Within r2SCAN+rVV10, the (001) CoPd2 surface (space group I4/mmm) (16.6 Å thick film) is found to have a calculated band gap of 0.0 eV.
InSbZr6 (space group Pm-3) was studied in DFT-PBEsol, where its density of states N(E) averaged over approximately E_F ± 0.4 eV equals 1.237 states/eV per atom.
Within DFT (LDA), Al4BaO8Pb (space group Pm) is found to have a formation enthalpy of -3.1 eV atom⁻¹.
Within DFT (LDA), Se_I in I6VZr (space group P-31m) (1/18 substitution) (remark: not the ground state; doubtful: it includes the strain energy of another functional's geometry) is found to have an energy of substitution of 0.8 eV.
GaKSe2 (space group C2/c) was studied in DFT-PBEsol, where its mean atomic volume equals 29 Å3/atom.
Al5As4Ga3P4 (space group Cm) was studied in r2SCAN+D4, where its hole effective mass (harmonic mean over directions) equals 0.246 m_0, its largest normal-mode wavenumber at the simulation cell's Brillouin-zone center equals 430.0 1/cm and its Ga2PAs–Al2PAs mixing energy (P21/m endmembers as reference) equals -9.948 meV per atom.
Within DFT-PBEsol, Mg_Li in H6LiNa2Rh (space group Fm-3m) (1/4 substitution) (remark: doubtful) is found to have an energy of substitution of 1.2 eV.
AgAl2Co (space group Cmme) was studied in DFT-PBEsol, where its density of states N(E) averaged over approximately E_F ± 0.4 eV equals 0.188 states/eV per atom and its largest normal-mode wavenumber at the simulation cell's Brillouin-zone center equals 436.0 1/cm.
Within DFT (LDA), Ti3CrAl2C2 (space group P3m1) is found to have a density of states N(E) averaged over approximately E_F ± 0.4 eV of 0.495 states/eV per atom.
Within DFT-r2SCAN, the (11-20) BaCuZn2 surface (space group R3m) (6.5 Å thick film) is found to have an average nearest-neighbor distance ⟨d_NN⟩ of 2.626 Å, a slab thickness between the outermost nuclei of 5.639 Å and a shortest interatomic contact of 2.419 Å.
Ge7Si (space group Amm2) was studied in DFT-r2SCAN, where its mean atomic volume equals 24 Å3/atom.
A 2D form of InSbSe3 was studied in DFT-r2SCAN (remark: doubtful), where its electron affinity equals 4.5 eV.